With r2SCAN with semicore states, we obtain for an O atom (bonded to 1 In and 2 Ga at 1.83 to 2.09 Å) in amorphous phase of In-Ga-Zn-O with 3:2:1 cation stoichiometry (no defects, quench #3) (remark: such values missed their lab check; a learned potential made the glass) a quadrupole coupling C_Q of ¹⁷O of 4.41 MHz.
With HSE06 on r2SCAN geometries, we obtain for an O atom (bonded to 1 Ga and 3 Zn; 2.68 Å from the defect) at interstitial H (charge -1; as H on metal; nearest metals Zn at 1.7 Å, Ga at 1.8 Å, Zn at 2.2 Å, Zn at 3.0 Å and Zn at 3.1 Å) in amorphous Ga-Zn oxide (Ga:Zn = 1:5) (remark: such values missed their lab check; a learned potential made the glass; usually not the lowest form at this charge) a quadrupole coupling C_Q of ¹⁷O of 2.76 MHz.
Calculations on an O atom (bonded to 3 Ga at 1.84 to 2.10 Å) (the higher in coupling of 2 such) in Ga2O3 in the amorphous state (no defects, quench #7) with r2SCAN with semicore states (remark: such values missed their lab check; a learned potential made the glass) yield a quadrupole coupling C_Q of ¹⁷O of 5.97 MHz.
With r2SCAN meta-GGA, we obtain for an O atom (bonded to 2 In and 2 Zn; 2.91 Å from the defect) at an O vacancy holding two H (charge +2; as one H on metal and a hydroxyl; the missing O was bonded to 2 In and 2 Zn; nearest metals In at 1.9 Å, Zn at 2.1 Å, Zn at 2.2 Å, Ga at 3.1 Å and In at 3.2 Å) in amorphous phase of In-Ga-Zn-O with 1:1:4 cation stoichiometry (remark: such values missed their lab check; a learned potential made the glass) a quadrupole coupling C_Q of ¹⁷O of 3.33 MHz and a field-gradient asymmetry η of 0.83.
With LAK on r2SCAN geometries, we obtain for an O atom (bonded to 1 In, 2 Ga and 1 Zn; to 1 In, 1 Ga and 1 Zn without the defect; 3.60 Å from the defect) at an O vacancy holding one H (charge +1; as H on metal; the missing O was bonded to 2 Ga and 2 Zn; nearest metals Zn at 1.7 Å, Ga at 1.9 Å, Ga at 2.3 Å, Zn at 2.4 Å and Ga at 3.4 Å) in amorphous phase of In-Ga-Zn-O with 1:3:2 cation stoichiometry (remark: such values missed their lab check; a learned potential made the glass) a quadrupole coupling C_Q of ¹⁷O of -2.75 MHz.
With r2SCAN meta-GGA, we obtain for an O atom (bonded to 1 In, 1 Ga and 2 Zn; 3.76 Å from the defect) at interstitial H (charge -1; as a hydroxyl; nearest metals In at 2.5 Å, In at 2.6 Å, Zn at 2.6 Å, Zn at 2.7 Å and Zn at 2.7 Å) in amorphous phase of In-Ga-Zn-O with 3:1:2 cation stoichiometry (remark: such values missed their lab check; a learned potential made the glass; metals trap two of the electrons, and in HSE06 such forms are almost never as stable as charge +1; includes a lasting rearrangement of the glass) a quadrupole coupling C_Q of ¹⁷O of -3.98 MHz and a field-gradient asymmetry η of 0.45.
Calculations on an O atom (bonded to 3 In and 1 Ga; 3.83 Å from the defect) at interstitial H (charge -1; as H on metal; nearest metals Ga at 1.7 Å, In at 2.2 Å, In at 2.8 Å, Ga at 2.9 Å and Ga at 3.1 Å) in amorphous In-Ga oxide (In:Ga = 2:1) with HSE06 on r2SCAN geometries (remark: such values missed their lab check; a learned potential made the glass; the structure isn't a minimum in HSE06; usually not the lowest form at this charge) yield a quadrupole coupling C_Q of ¹⁷O of -1.15 MHz.
With HSE06 on r2SCAN geometries, we obtain for an O atom (bonded to 2 Ga and 2 Zn; to 1 Ga and 2 Zn without the defect; 3.75 Å from the defect) at an O vacancy (charge +2; the missing O was bonded to 1 Ga and 2 Zn; nearest metals Ga at 1.9 Å, Zn at 2.6 Å, Zn at 3.0 Å, Ga at 3.0 Å and Zn at 3.6 Å) in amorphous Ga-Zn mixed oxide with a molar Ga-to-Zn ratio of 1:2 (remark: such values missed their lab check; a learned potential made the glass) a quadrupole coupling C_Q of ¹⁷O of 3.02 MHz.
Calculations on an O atom (bonded to 2 In and 2 Zn; 2.89 Å from the defect) at interstitial H (charge -1; as H on metal; nearest metals Zn at 1.8 Å, In at 2.0 Å, In at 2.1 Å, Zn at 2.9 Å and Zn at 2.9 Å) in amorphous In-Zn oxide (In:Zn = 1:2) with r2SCAN meta-GGA (remark: such values missed their lab check; a learned potential made the glass; usually not the lowest form at this charge; includes a lasting rearrangement of the glass) yield a quadrupole coupling C_Q of ¹⁷O of -1.07 MHz and a field-gradient asymmetry η of 0.24.
With LAK on r2SCAN geometries, we obtain for an O atom (bonded to 2 In and 2 Zn; to 2 In and 1 Zn without the defect; 2.67 Å from the defect) at an O vacancy holding one H (charge -1; as H on metal; the missing O was bonded to 1 Ga and 3 Zn; nearest metals Zn at 1.6 Å, Zn at 1.8 Å, Ga at 1.9 Å, Zn at 2.0 Å and In at 3.4 Å) in InGaZnO4 in the amorphous state (remark: such values missed their lab check; a learned potential made the glass; metals trap two of the electrons, and in HSE06 such forms are almost never as stable as charge +1) a quadrupole coupling C_Q of ¹⁷O of -3.27 MHz.
With LAK on r2SCAN geometries, we obtain for an O atom (bonded to 2 Ga and 1 Zn; 2.62 Å from the defect) at an O vacancy holding one H (charge +1; as H on metal; the missing O was bonded to 2 Ga and 1 Zn; nearest metals Ga at 2.1 Å, Zn at 2.4 Å, Ga at 2.5 Å, Ga at 2.6 Å and Zn at 3.2 Å) in amorphous Ga-Zn oxide (Ga:Zn = 2:1) (remark: such values missed their lab check; a learned potential made the glass) a quadrupole coupling C_Q of ¹⁷O of 4.87 MHz.
With LAK on r2SCAN geometries, we obtain for an O atom (of a hydroxyl; neighbours Ga at 1.99 Å (which has 5 O), Ga at 1.99 Å (4 O), Ga at 2.03 Å (5 O); H at 0.998 Å; 1.0 Å from the defect) at an O vacancy with two H 4.2 and 7.2 Å away (charge +2; as one H on metal and a hydroxyl; the missing O was bonded to 3 Ga; the metals nearest to the vacant site are Ga at 1.9 Å, Ga at 2.2 Å, Ga at 2.3 Å, Ga at 3.0 Å and Ga at 3.0 Å) in amorphous In-Ga oxide (In:Ga = 1:5) (remark: such values missed their lab check; a learned potential made the glass) a quadrupole coupling C_Q of ¹⁷O of -4.41 MHz and a field-gradient asymmetry η of 0.47.
Calculations on an O atom (of a hydroxyl; neighbours In at 2.01 Å (which has 5 O), In at 2.16 Å (6 O), In at 2.49 Å (5 O); H at 1.043 Å; 1.04 Å from the defect) at interstitial H (charge +1; as a hydroxyl; nearest metals In at 2.5 Å, In at 2.6 Å, In at 2.6 Å, In at 2.7 Å and In at 3.2 Å) in amorphous phase of In-Ga-Zn-O with 10:1:1 cation stoichiometry with HSE06 on r2SCAN geometries (remark: such values missed their lab check; a learned potential made the glass; the sign means little, as η is near 1) yield a quadrupole coupling C_Q of ¹⁷O of -3.38 MHz and a field-gradient asymmetry η of 0.95.
With HSE06 on r2SCAN geometries, we obtain for an O atom (bonded to 1 Ga and 3 Zn; 3.92 Å from the defect) at interstitial H (charge +1; as a hydroxyl; nearest metals Zn at 2.5 Å, Ga at 2.5 Å, Zn at 2.5 Å, Zn at 2.6 Å and Ga at 2.8 Å) in amorphous Ga-Zn oxide (Ga:Zn = 1:1) (remark: such values missed their lab check; a learned potential made the glass; includes a lasting rearrangement of the glass) a quadrupole coupling C_Q of ¹⁷O of 4.31 MHz.
Calculations on an O atom (bonded to 2 In and 2 Zn; 3.59 Å from the defect) at interstitial H (charge +1; as a hydroxyl; nearest metals Zn at 2.4 Å, In at 2.6 Å, In at 2.8 Å, In at 2.8 Å and In at 3.4 Å) in amorphous In-Zn mixed oxide with a molar In-to-Zn ratio of 2:1 with LAK on r2SCAN geometries (remark: such values missed their lab check; a learned potential made the glass; includes a lasting rearrangement of the glass) yield a quadrupole coupling C_Q of ¹⁷O of -2.34 MHz.
Calculations on an O atom (bonded to 4 In; 3.99 Å from the defect) (the higher in coupling of 2 such) at interstitial H (charge -1; as a hydroxyl; nearest metals In at 2.4 Å, In at 2.5 Å, In at 2.7 Å, In at 2.9 Å and In at 2.9 Å) in In2O3 in the amorphous state with LAK on r2SCAN geometries (remark: such values missed their lab check; a learned potential made the glass; it may ionize in a larger cell; metals trap two of the electrons, and in HSE06 such forms are almost never as stable as charge +1; includes a lasting rearrangement of the glass) yield a quadrupole coupling C_Q of ¹⁷O of 3.27 MHz.